* gaseous Ti(NMe2)2, name: bis(dimethylamido)titanium: ωB97M-V//ωB97X-D3(BJ) (remark: not checked against measurements) vertical ionization energy 5.80 eV, adiabatic ionization energy 5.70 eV, adiabatic electron affinity 0.40 eV, anion vertical detachment energy 0.39 eV
* near-interface C dangling bond with three Si back-bonds at Al2O3/4H-SiC(0001), 0.9 Å into the 4H-SiC from interface 2, the C face, (000-1), of 4H-SiC against Al2O3, total charge +1, reaction: among the atoms of C-H + H in a bond of the channel, a step that breaks C-Si, C-H and Al-H and forms C-H and C-Al: r²SCAN + harmonic transition-state theory (remark: one path at one site in one model; a more direct path may be much lower; the reactants have a lower arrangement; only H's modes are counted; no tunnelling; the same calculation in HSE06 missed its lab check) kinetic isotope effect on the forward rate, hydrogen over deuterium (at 125 °C) 3.5, kinetic isotope effect on the forward rate, hydrogen over deuterium (at 400 °C) 2.2
* amorphous SiO2 film surface with an areal OH density of 4.1/nm², reaction O-H* + Ru(EtCp)2 → O-Ru(EtCp)* + EtCpH (Ru(EtCp)2 = bis(ethylcyclopentadienyl)ruthenium) at a full inhibitor layer of butanoic acid (bound by nPrCOOH + OH* → C4H7O2* + H2O; 3.4 per nm²), slab cell with a surface area of 1.45 nm²: r²SCAN+rVV10 (remark: one patch of a glass that a learned potential made; the slab has a lower form) reacting H-C distance at the transition state 1.37 Å, reacting Ru-O distance at the transition state 2.26 Å, reacting O-H distance at the transition state 1.31 Å, reacting Ru-C distance at the transition state (shortest of 5) 2.37 Å, reacting Ru-C distance at the transition state (longest of 5) 3.25 Å
* acidic B–O hydrolysis by H3O⁺(aq) in borosilicate glass modeled as the B(OH)F–OSi(OH)3 cluster, 3 extra explicit H2O, [etchant] = 1 M, associative pathway: ωB97M-V/SMD//B3LYP-D4 (remark: this method missed its lab check; probably too high, as the hydronium must stay beside the bond) Gibbs energy of the reactant complex relative to the separated reactants (25 °C) 27.7 kJ/mol, Gibbs energy of the first transition state relative to the separated reactants (B-O forms, 25 °C) 46.5 kJ/mol, Gibbs energy of the first intermediate relative to the separated reactants (adduct, 25 °C) 31.3 kJ/mol, Gibbs energy of the second transition state relative to the separated reactants (2 H transfers, 25 °C) 51.1 kJ/mol, Gibbs energy of the second intermediate relative to the separated reactants (adduct, 25 °C) 48.3 kJ/mol, Gibbs energy of the third transition state relative to the separated reactants (B-O breaks, 25 °C) 58.6 kJ/mol
* elementary step BH3* + Cl* ⟶ BH2* + HCl* on Cl-precovered Rh(111) at 6.0 Cl per nm², lateral cell area: 1.01 nm²: harmonic transition-state theory on r²SCAN+rVV10//rev-vdW-DF2 (remark: the same calculation in rev-vdW-DF2 missed its lab check on clean surfaces' barriers; the barrier may be too high, as the path starts above the reactants' lowest state; the layer rearranges into a higher form than its reference, and a lower one may exist; only an estimate, as no saddle converged; the slab's lower magnetic state isn't used) log10 of the forward rate constant in s⁻¹ (200 °C, per site at unit coverages) 0.6, log10 of the forward rate constant in s⁻¹ (300 °C, per site at unit coverages) 2.8, log10 of the forward rate constant in s⁻¹ (400 °C, per site at unit coverages) 4.3, log10 of the backward rate constant in s⁻¹ (300 °C, per site at unit coverages) 5.0
* slab model of the antipolar orthorhombic Pbca HfO2 (100) surface (free-standing, 6 cation layers), indices referred to a 10.0 × 5.2 × 5.0 Å cell, 1 O adsorbed as peroxide per 26 Å² surface cell on each side: LDA on r²SCAN+rVV10 geometries (remark: not checked against measurements) surface energy (mean of both faces, relative to the crystal and free O2 at 0 K) 2.14 J/m2, energy relative to the bulk monoclinic (P21/c) phase and free O2 at 0 K 615.5 meV per cation, energy of the crystal that it was cut from relative to the bulk monoclinic (P21/c) phase 28.9 meV per cation, energy change from the bare film (per O added as a peroxide, taking up O2, negative if favorable) -0.039 eV, magnitude of the difference between its faces' vacuum levels 0.00 eV
* Ge-O bond rupture in the SiGe-oxide model cluster GeF3-OSiH3 by the F⁻ anion in aqueous media, 3 extra explicit H2O, [etchant] = 1 M, associative pathway: LC-ωPBE-D3(BJ)/SMD//B3LYP-D4 (remark: this method missed its lab check) Gibbs energy of the reactant complex relative to the separated reactants (25 °C) 42.5 kJ/mol, Gibbs energy of the first intermediate relative to the separated reactants (adduct, 25 °C) -47.4 kJ/mol, Gibbs energy of the second transition state relative to the separated reactants (Ge-F forms and 3 H transfers, 25 °C) -26.7 kJ/mol, Gibbs energy of the second intermediate relative to the separated reactants (adduct, 25 °C) -73.8 kJ/mol, Gibbs energy of the third transition state relative to the separated reactants (2 H transfers, 25 °C) -48.3 kJ/mol, Gibbs energy of the third intermediate relative to the separated reactants (adduct, 25 °C) -57.6 kJ/mol
* SiMe3(NMe2) adsorbed on bare cubic TaN(100), distorted, coverage 0.65 per nm², reacted: split into SiC3H9 (on N) and C2H6N (on Ta), 1 Si-N bond opened: r²SCAN+rVV10 (remark: this method missed its lab check; the thin slab distorts; the surface is metastable, as it has a lower form; other products may be lower) reactive adsorption energy from the gas (negative if exothermic) -1.57 eV
* CH2NH* → CH2* + NH* on Si-terminated RhSi(011) (MnP type, lattice parameters b < a < c): r²SCAN+rVV10//rev-vdW-DF2 (remark: the same calculation in rev-vdW-DF2 missed its lab check) activation barrier from the adsorbed reactant 1.63 eV, energy of the transition state relative to the gas-phase reactant -0.06 eV
* hydroxylated monoclinic ZrO2(-111) surface (4.5 bridging OH/nm²), Cl atom (bonded to Zr of the surface; accepting 2 H bonds from O) of reacted SiMe3Cl (split into C3H9Si (on O) and Cl (on Zr)), at a coverage of 0.75/nm²: HSE06 ΔSCF on r²SCAN+rVV10 geometries (remark: not checked against measurements; other products may be lower) core-level Cl 2p3/2 binding-energy shift (relative to Cl bonded to Si in gaseous SiMe3Cl) -2.69 eV
* CH2F2 precursor or reactant on an unpassivated α-Al2O3(0001) surface, adsorbed as the whole molecule, 0.73 per square nanometre: rev-vdW-DF2//r²SCAN+rVV10 (remark: not checked against measurements) adsorption energy (negative if bound) -0.79 eV
* first intermediate in the aqueous cleavage of the Si-C bond of Si(OH)F2-CH3 (a cluster model of a low-k organosilicate) by HF2⁻, 3 further explicit waters, etchant at 1 mol/L, associative path; at this point: adduct: B3LYP-D4/C-PCM Si-C distance (bond to the leaving group) 1.863 Å